- amorphous Ga-Zn oxide (Ga:Zn = 2:1), O atom (neighbours Ga at 1.83 Å (which has 4 O), Ga at 1.91 Å (4 O), Zn at 1.93 Å (4 O)), defect-free, quenched sample 2, 1 eV broadening, energy scale calibrated to ZnO's measured peak: LAK with a full core hole on r2SCAN geometries (remark: such values missed their lab check; a learned potential made the glass) onset of the O K-edge absorption (where the cross-section reaches 0.25 Mb) 532.53 eV, centroid of the O K-edge absorption (over 528 to 548 eV) 538.56 eV, peak energy of the O K-edge absorption (1st of 3 peaks) 535.1 eV, peak energy of the O K-edge absorption (2nd of 3 peaks) 537.8 eV, peak energy of the O K-edge absorption (3rd of 3 peaks) 540.3 eV
- a-GaZnO (Ga:Zn = 1:2), O atom (neighbours Ga at 1.92 Å (which has 4 O), Zn at 1.99 Å (4 O), Zn at 2.00 Å (4 O), Zn at 2.01 Å (4 O)), defect-free, quenched sample 7, 1 eV broadening, energy scale calibrated to ZnO's measured peak: r2SCAN with half a core hole (remark: such values missed their lab check; a learned potential made the glass) onset of the O K-edge absorption (where the cross-section reaches 0.25 Mb) 532.38 eV, centroid of the O K-edge absorption (over 528 to 548 eV) 539.19 eV, peak energy of the O K-edge absorption (1st of 5 peaks) 534.9 eV, peak energy of the O K-edge absorption (2nd of 5 peaks) 537.0 eV, peak energy of the O K-edge absorption (3rd of 5 peaks) 538.7 eV, peak energy of the O K-edge absorption (4th of 5 peaks) 540.3 eV
- a-InGaZnO (In:Ga:Zn = 1:4:1), O atom (neighbours Ga at 1.84 Å (which has 4 O), Zn at 2.04 Å (5 O), Ga at 2.18 Å (5 O), In at 2.27 Å (6 O)), defect-free, quenched sample 5, 1 eV broadening, energy scale calibrated to ZnO's measured peak: r2SCAN with half a core hole (remark: such values missed their lab check; a learned potential made the glass) onset of the O K-edge absorption (where the cross-section reaches 0.25 Mb) 532.37 eV, centroid of the O K-edge absorption (over 528 to 548 eV) 538.75 eV, peak energy of the O K-edge absorption (1st of 2 peaks) 534.4 eV, peak energy of the O K-edge absorption (2nd of 2 peaks) 538.6 eV
- amorphous In-Ga-Zn oxide (In:Ga:Zn = 1:3:2), O atom (neighbours Zn at 1.99 Å (which has 4 O), Zn at 2.03 Å (4 O), Zn at 2.05 Å (4 O), In at 2.11 Å (5 O)), defect-free, quenched sample 5, 1 eV broadening, energy scale calibrated to ZnO's measured peak: r2SCAN with a full core hole (remark: such values missed their lab check; a learned potential made the glass) onset of the O K-edge absorption (where the cross-section reaches 0.25 Mb) 531.73 eV, centroid of the O K-edge absorption (over 528 to 548 eV) 538.41 eV, peak energy of the O K-edge absorption (1st of 3 peaks) 533.7 eV, peak energy of the O K-edge absorption (2nd of 3 peaks) 536.8 eV, peak energy of the O K-edge absorption (3rd of 3 peaks) 544.0 eV
- a-GaZnO (Ga:Zn = 1:1), O atom (neighbours Ga at 1.84 Å (which has 4 O), Zn at 1.89 Å (4 O), Zn at 2.07 Å (4 O)), defect-free, quenched sample 7, 1 eV broadening, energy scale calibrated to ZnO's measured peak: r2SCAN with half a core hole (remark: such values missed their lab check; a learned potential made the glass) onset of the O K-edge absorption (where the cross-section reaches 0.25 Mb) 532.07 eV, centroid of the O K-edge absorption (over 528 to 548 eV) 538.79 eV, peak energy of the O K-edge absorption (1st of 4 peaks) 535.2 eV, peak energy of the O K-edge absorption (2nd of 4 peaks) 537.8 eV, peak energy of the O K-edge absorption (3rd of 4 peaks) 539.9 eV, peak energy of the O K-edge absorption (4th of 4 peaks) 544.9 eV
- amorphous In-Ga-Zn oxide (In:Ga:Zn = 2:1:2), O atom (neighbours Zn at 1.99 Å (which has 5 O), In at 2.18 Å (5 O), In at 2.24 Å (5 O), In at 2.26 Å (6 O)), defect-free, quenched sample 6, 1 eV broadening, energy scale calibrated to ZnO's measured peak: r2SCAN with a full core hole (remark: such values missed their lab check; a learned potential made the glass) onset of the O K-edge absorption (where the cross-section reaches 0.25 Mb) 531.39 eV, centroid of the O K-edge absorption (over 528 to 548 eV) 538.37 eV, peak energy of the O K-edge absorption (1st of 4 peaks) 533.4 eV, peak energy of the O K-edge absorption (2nd of 4 peaks) 539.7 eV, peak energy of the O K-edge absorption (3rd of 4 peaks) 543.6 eV, peak energy of the O K-edge absorption (4th of 4 peaks) 546.8 eV
- a-InGaZnO (In:Ga:Zn = 3:1:1), O atom (of a hydroxyl; neighbours Zn at 1.96 Å (which has 4 O), Zn at 2.06 Å (4 O), In at 2.22 Å (6 O); H at 0.984 Å; 0.98 Å from the defect) at interstitial H (charge +1; as a hydroxyl; nearest metals Zn at 2.4 Å, Zn at 2.4 Å, In at 2.7 Å, In at 2.9 Å and Ga at 3.0 Å), 1 eV broadening, energy scale calibrated to ZnO's measured peak: r2SCAN with half a core hole (remark: such values missed their lab check; a learned potential made the glass) onset of the O K-edge absorption (where the cross-section reaches 0.25 Mb) 533.88 eV, centroid of the O K-edge absorption (over 528 to 548 eV) 540.37 eV, peak energy of the O K-edge absorption (1st of 2 peaks) 539.4 eV, peak energy of the O K-edge absorption (2nd of 2 peaks) 546.5 eV
- a-InGaZnO (In:Ga:Zn = 1:1:2), O atom (neighbours Ga at 1.91 Å (which has 4 O), Ga at 1.94 Å (4 O), Zn at 1.95 Å (4 O)), defect-free, quenched sample 6, 1 eV broadening, energy scale calibrated to ZnO's measured peak: r2SCAN with half a core hole (remark: such values missed their lab check; a learned potential made the glass) onset of the O K-edge absorption (where the cross-section reaches 0.25 Mb) 532.48 eV, centroid of the O K-edge absorption (over 528 to 548 eV) 538.81 eV, peak energy of the O K-edge absorption (1st of 4 peaks) 534.5 eV, peak energy of the O K-edge absorption (2nd of 4 peaks) 536.7 eV, peak energy of the O K-edge absorption (3rd of 4 peaks) 538.5 eV, peak energy of the O K-edge absorption (4th of 4 peaks) 541.8 eV
- a-InGaZnO (In:Ga:Zn = 2:1:3), O atom (neighbours Zn at 1.92 Å (which has 4 O), Zn at 1.95 Å (4 O), In at 2.23 Å (6 O), Zn at 2.37 Å (5 O)), defect-free, quenched sample 7, 1 eV broadening, energy scale calibrated to ZnO's measured peak: r2SCAN with half a core hole (remark: such values missed their lab check; a learned potential made the glass) onset of the O K-edge absorption (where the cross-section reaches 0.25 Mb) 531.49 eV, centroid of the O K-edge absorption (over 528 to 548 eV) 538.22 eV, peak energy of the O K-edge absorption (1st of 2 peaks) 533.9 eV, peak energy of the O K-edge absorption (2nd of 2 peaks) 537.2 eV
- amorphous In-Ga-Zn oxide (In:Ga:Zn = 5:1:6), O atom (of a hydroxyl; neighbours In at 2.18 Å (which has 5 O), In at 2.22 Å (6 O), In at 2.55 Å (6 O); H at 0.971 Å; 0.97 Å from the defect) at interstitial H (charge +1; as a hydroxyl; nearest metals In at 2.6 Å, In at 2.7 Å, In at 2.7 Å, Zn at 2.9 Å and Ga at 2.9 Å), 1 eV broadening, energy scale calibrated to ZnO's measured peak: r2SCAN with a full core hole (remark: such values missed their lab check; a learned potential made the glass; includes a lasting rearrangement of the glass) onset of the O K-edge absorption (where the cross-section reaches 0.25 Mb) 533.22 eV, centroid of the O K-edge absorption (over 528 to 548 eV) 539.06 eV, peak energy of the O K-edge absorption (1st of 3 peaks) 535.4 eV, peak energy of the O K-edge absorption (2nd of 3 peaks) 538.6 eV, peak energy of the O K-edge absorption (3rd of 3 peaks) 541.3 eV
- a-InGaZnO (In:Ga:Zn = 1:2:1), O atom (neighbours Ga at 1.80 Å (which has 4 O), Ga at 1.89 Å (5 O), Ga at 1.97 Å (5 O)), defect-free, quenched sample 8, 1 eV broadening, energy scale calibrated to ZnO's measured peak: r2SCAN with a full core hole (remark: such values missed their lab check; a learned potential made the glass) onset of the O K-edge absorption (where the cross-section reaches 0.25 Mb) 532.62 eV, centroid of the O K-edge absorption (over 528 to 548 eV) 539.14 eV, peak energy of the O K-edge absorption (1st of 3 peaks) 534.9 eV, peak energy of the O K-edge absorption (2nd of 3 peaks) 541.1 eV, peak energy of the O K-edge absorption (3rd of 3 peaks) 544.3 eV
- In2O3 in the amorphous phase, O atom (neighbours In at 2.07 Å (which has 6 O), In at 2.16 Å (6 O), In at 2.19 Å (6 O), In at 2.28 Å (7 O)), defect-free, quenched sample 6, 1 eV broadening, energy scale calibrated to ZnO's measured peak: r2SCAN with a full core hole (remark: such values missed their lab check; a learned potential made the glass) onset of the O K-edge absorption (where the cross-section reaches 0.25 Mb) 532.04 eV, centroid of the O K-edge absorption (over 528 to 548 eV) 538.28 eV, peak energy of the O K-edge absorption (1st of 2 peaks) 533.8 eV, peak energy of the O K-edge absorption (2nd of 2 peaks) 539.1 eV
- amorphous Ga2O3, O atom (neighbours Ga at 1.81 Å (which has 4 O), Ga at 1.89 Å (5 O), Ga at 2.19 Å (5 O)), defect-free, quenched sample 6, 1 eV broadening, energy scale calibrated to ZnO's measured peak: r2SCAN with half a core hole (remark: such values missed their lab check; a learned potential made the glass) onset of the O K-edge absorption (where the cross-section reaches 0.25 Mb) 531.91 eV, centroid of the O K-edge absorption (over 528 to 548 eV) 539.31 eV, peak energy of the O K-edge absorption (1st of 3 peaks) 534.1 eV, peak energy of the O K-edge absorption (2nd of 3 peaks) 538.6 eV, peak energy of the O K-edge absorption (3rd of 3 peaks) 541.6 eV
- a-InGaZnO (In:Ga:Zn = 2:1:1), O atom (neighbours Ga at 1.92 Å (which has 4 O), In at 2.11 Å (5 O), In at 2.17 Å (5 O), In at 2.27 Å (6 O)), defect-free, quenched sample 5, 1 eV broadening, energy scale calibrated to ZnO's measured peak: LAK with a full core hole on r2SCAN geometries (remark: such values missed their lab check; a learned potential made the glass) onset of the O K-edge absorption (where the cross-section reaches 0.25 Mb) 531.95 eV, centroid of the O K-edge absorption (over 528 to 548 eV) 538.45 eV, peak energy of the O K-edge absorption (1st of 2 peaks) 533.8 eV, peak energy of the O K-edge absorption (2nd of 2 peaks) 538.6 eV
- low-density amorphous InGaZnO4 (5.53 g/cm³), random O atom, defect-free: r2SCAN with a full core hole (remark: such values missed their lab check; a learned potential made the glass) onset of the O K-edge absorption (where the cross-section reaches 0.25 Mb, with 1 eV broadening, calibrated to ZnO's measured peak, mean over the 10 sites where it's bonded to 1 In, 1 Ga and 1 Zn) 531.83 eV, onset of the O K-edge absorption (where the cross-section reaches 0.25 Mb, with 1 eV broadening, calibrated to ZnO's measured peak, mean over the 4 sites where it's bonded to 1 In, 1 Ga and 2 Zn) 532.42 eV, centroid of the O K-edge absorption (over 528 to 548 eV, with 1 eV broadening, calibrated to ZnO's measured peak, mean over 64 sites) 538.55 eV, centroid of the O K-edge absorption (over 528 to 548 eV, with 1 eV broadening, calibrated to ZnO's measured peak, lowest of 64 sites) 538.07 eV, centroid of the O K-edge absorption (over 528 to 548 eV, with 1 eV broadening, calibrated to ZnO's measured peak, highest of 64 sites) 539.01 eV, scatter (1σ) of the centroid of the O K-edge absorption (over 64 sites) 0.21 eV
- a-InGaZnO (In:Ga:Zn = 3:2:1), O atom (of a hydroxyl; neighbours In at 2.16 Å (which has 6 O), In at 2.30 Å (5 O), In at 2.37 Å (6 O); H at 0.979 Å; 0.98 Å from the defect) at interstitial H (charge +1; as a hydroxyl; nearest metals In at 2.5 Å, In at 2.5 Å, In at 2.6 Å, In at 3.1 Å and Ga at 3.3 Å), 1 eV broadening, energy scale calibrated to ZnO's measured peak: r2SCAN with a full core hole (remark: such values missed their lab check; a learned potential made the glass) onset of the O K-edge absorption (where the cross-section reaches 0.25 Mb) 533.27 eV, centroid of the O K-edge absorption (over 528 to 548 eV) 539.23 eV, peak energy of the O K-edge absorption (1st of 2 peaks) 536.7 eV, peak energy of the O K-edge absorption (2nd of 2 peaks) 539.5 eV
- amorphous Ga-Zn oxide (Ga:Zn = 5:1), O atom (neighbours Ga at 1.83 Å (which has 4 O), Ga at 1.91 Å (5 O), Zn at 2.03 Å (5 O)), defect-free, quenched sample 6, 1 eV broadening, energy scale calibrated to ZnO's measured peak: r2SCAN with a full core hole (remark: such values missed their lab check; a learned potential made the glass) onset of the O K-edge absorption (where the cross-section reaches 0.25 Mb) 532.10 eV, centroid of the O K-edge absorption (over 528 to 548 eV) 538.66 eV, peak energy of the O K-edge absorption (1st of 4 peaks) 533.7 eV, peak energy of the O K-edge absorption (2nd of 4 peaks) 537.5 eV, peak energy of the O K-edge absorption (3rd of 4 peaks) 541.2 eV, peak energy of the O K-edge absorption (4th of 4 peaks) 545.0 eV
- a-GaZnO (Ga:Zn = 1:5), O atom (neighbours Zn at 1.96 Å (which has 4 O), Zn at 1.97 Å (4 O), Zn at 2.04 Å (4 O), Zn at 2.05 Å (4 O)), defect-free, quenched sample 6, 1 eV broadening, energy scale calibrated to ZnO's measured peak: r2SCAN with half a core hole (remark: such values missed their lab check; a learned potential made the glass) onset of the O K-edge absorption (where the cross-section reaches 0.25 Mb) 531.93 eV, centroid of the O K-edge absorption (over 528 to 548 eV) 538.65 eV, peak energy of the O K-edge absorption (1st of 3 peaks) 535.2 eV, peak energy of the O K-edge absorption (2nd of 3 peaks) 541.4 eV, peak energy of the O K-edge absorption (3rd of 3 peaks) 543.7 eV
- a-InZnO (In:Zn = 5:1), O atom (neighbours In at 2.10 Å (which has 5 O), In at 2.17 Å (6 O), In at 2.24 Å (6 O), In at 2.26 Å (6 O)), defect-free, quenched sample 4, 1 eV broadening, energy scale calibrated to ZnO's measured peak: LAK with a full core hole on r2SCAN geometries (remark: such values missed their lab check; a learned potential made the glass) onset of the O K-edge absorption (where the cross-section reaches 0.25 Mb) 531.42 eV, centroid of the O K-edge absorption (over 528 to 548 eV) 538.20 eV, peak energy of the O K-edge absorption (1st of 4 peaks) 533.4 eV, peak energy of the O K-edge absorption (2nd of 4 peaks) 535.8 eV, peak energy of the O K-edge absorption (3rd of 4 peaks) 538.7 eV, peak energy of the O K-edge absorption (4th of 4 peaks) 541.5 eV
- a-InGaO (In:Ga = 1:2), O atom (neighbours Ga at 1.86 Å (which has 5 O), Ga at 1.90 Å (5 O), In at 2.09 Å (5 O)), defect-free, quenched sample 8, 1 eV broadening, energy scale calibrated to ZnO's measured peak: LAK with a full core hole on r2SCAN geometries (remark: such values missed their lab check; a learned potential made the glass) onset of the O K-edge absorption (where the cross-section reaches 0.25 Mb) 532.37 eV, centroid of the O K-edge absorption (over 528 to 548 eV) 538.99 eV, peak energy of the O K-edge absorption (1st of 5 peaks) 534.1 eV, peak energy of the O K-edge absorption (2nd of 5 peaks) 537.1 eV, peak energy of the O K-edge absorption (3rd of 5 peaks) 540.3 eV, peak energy of the O K-edge absorption (4th of 5 peaks) 542.7 eV
- a-InGaO (In:Ga = 1:5), O atom (neighbours Ga at 1.90 Å (which has 4 O), Ga at 1.93 Å (4 O), Ga at 2.12 Å (5 O), In at 2.20 Å (6 O)), defect-free, quenched sample 7, 1 eV broadening, energy scale calibrated to ZnO's measured peak: r2SCAN with half a core hole (remark: such values missed their lab check; a learned potential made the glass) onset of the O K-edge absorption (where the cross-section reaches 0.25 Mb) 533.03 eV, centroid of the O K-edge absorption (over 528 to 548 eV) 539.16 eV, peak energy of the O K-edge absorption (1st of 2 peaks) 534.6 eV, peak energy of the O K-edge absorption (2nd of 2 peaks) 537.5 eV
- a-InGaZnO (In:Ga:Zn = 2:3:1), O atom (neighbours Ga at 1.82 Å (which has 4 O), Ga at 1.84 Å (4 O), In at 2.25 Å (6 O)), defect-free, quenched sample 3, 1 eV broadening, energy scale calibrated to ZnO's measured peak: LAK with a full core hole on r2SCAN geometries (remark: such values missed their lab check; a learned potential made the glass) onset of the O K-edge absorption (where the cross-section reaches 0.25 Mb) 532.44 eV, centroid of the O K-edge absorption (over 528 to 548 eV) 538.57 eV, peak energy of the O K-edge absorption (1st of 2 peaks) 535.1 eV, peak energy of the O K-edge absorption (2nd of 2 peaks) 537.9 eV
- a-InZnO (In:Zn = 1:3), O atom (neighbours Zn at 1.95 Å (which has 4 O), Zn at 2.03 Å (5 O), Zn at 2.11 Å (4 O), In at 2.19 Å (5 O); 1.75 Å from the defect) at an O vacancy (charge +2; the missing O was bonded to 1 In and 2 Zn; nearest metals Zn at 2.2 Å, In at 2.2 Å, Zn at 2.2 Å, Zn at 2.5 Å and Zn at 2.8 Å), 1 eV broadening, energy scale calibrated to ZnO's measured peak: r2SCAN with a full core hole (remark: such values missed their lab check; a learned potential made the glass) onset of the O K-edge absorption (where the cross-section reaches 0.25 Mb) 531.59 eV, centroid of the O K-edge absorption (over 528 to 548 eV) 538.37 eV, peak energy of the O K-edge absorption (1st of 3 peaks) 533.2 eV, peak energy of the O K-edge absorption (2nd of 3 peaks) 536.0 eV, peak energy of the O K-edge absorption (3rd of 3 peaks) 539.4 eV
- amorphous In-Zn oxide (In:Zn = 1:5), O atom (neighbours Zn at 1.94 Å (which has 3 O), Zn at 2.00 Å (4 O), Zn at 2.00 Å (4 O), Zn at 2.09 Å (4 O); 2.35 Å from the defect) at an O vacancy (charge +2; the missing O was bonded to 4 Zn; nearest metals Zn at 2.0 Å, Zn at 2.4 Å, Zn at 2.4 Å, Zn at 2.5 Å and Zn at 3.2 Å), 1 eV broadening, energy scale calibrated to ZnO's measured peak: LAK with a full core hole on r2SCAN geometries (remark: such values missed their lab check; a learned potential made the glass; includes a lasting rearrangement of the glass) onset of the O K-edge absorption (where the cross-section reaches 0.25 Mb) 531.69 eV, centroid of the O K-edge absorption (over 528 to 548 eV) 538.46 eV, peak energy of the O K-edge absorption (1st of 3 peaks) 534.5 eV, peak energy of the O K-edge absorption (2nd of 3 peaks) 537.9 eV, peak energy of the O K-edge absorption (3rd of 3 peaks) 545.4 eV